Compound	Space group	Case	Method	Result
Co₆PdNi intermetallic	P3m1, #156	-	DFT (PBEsol)	density of states within about 0.4 eV of the Fermi level 1.012 states/eV per atom; spin polarisation near the Fermi level -57.83 %; largest spin moment on one atom 1.798 μB
hexagonal tripotassium bismuthide	P6₃/mmc, #194	S substitutional on Bi, 1 out of 6	DFT-LDA	theoretical gap between filled and empty levels 0.000 eV
Ti₃Cr₂Si₃ (titanium chromium silicide)	P6₃/mcm, #193	Nb substitutional on Ti, 1 out of 12	v2-sregTM	density of states within about 0.4 eV of the Fermi level 0.780 states/eV per atom
SrCa₅Ag₆ intermetallic	P2/m, #10	neutral Sr-on-Ca antisite (site 2 of 3), 24-atom simulation cell	BLYP	density of states within about 0.4 eV of the Fermi level 0.694 states/eV per atom
Hf₃Co₂Ni₄Si₆ (hafnium cobalt nickel silicide)	C2/m, #12	neutral Si vacancy (site 3 of 3), 45-atom simulation cell	r²SCAN+rVV10	density of states within about 0.4 eV of the Fermi level 0.440 states/eV per atom; spin polarisation near the Fermi level -2.18 %; net spin moment of the cell 8.826 μB; largest spin moment on one atom 1.122 μB
Zr₂N₂O(100) surface	C2/m, #12	film thickness 9.5 Å	r2SCAN meta-GGA	ionization potential 4.3 eV
BaCa₂RuFe₂O₉	P3m1, #156	-	r2SCAN meta-GGA	magnetic moment 0.8 μB/atom
CdSnAs2	P-4m2	neutral Cd vacancy, 32-atom cell	BEEF-vdW	theoretical gap between filled and empty levels 0.000 eV
D019 WIr3	P63/mmc	Mg substituting for Ir, 1 in 18	HISS+SOC	density of states within about 0.4 eV of the Fermi level 0.403 states/eV per atom
Nb₂Ru intermetallic	P3̄m1, #164	(101̄0) face, film thickness 7.8 Å	HSE06 hybrid DFT	work function 3.9 eV
ZrPt₂Se₅Te	Cm, #8	atomically thin sheet, 1L	r²SCAN+D3(BJ)	hole mass (harmonic mean over directions) 0.506 m_e
TaFeRhZn intermetallic	F4̄3m, #216	(110) face, film thickness 8.5 Å	r2SCAN meta-GGA	density of states within about 0.2 eV of the Fermi level 0.654 states/eV per atom; spin polarisation near the Fermi level -13.00 %; largest spin moment on one atom 2.556 μB